{"compound": "Y6Mg5Sb", "space_group": "Cmmm", "method": "r2SCAN meta-GGA", "stiffness matrix element C11 [GPa]": 102, "stiffness matrix element C12 [GPa]": 5.2, "stiffness matrix element C13 [GPa]": 41.5, "stiffness matrix element C22 [GPa]": 102, "stiffness matrix element C23 [GPa]": 36.2, "stiffness matrix element C33 [GPa]": 67.6}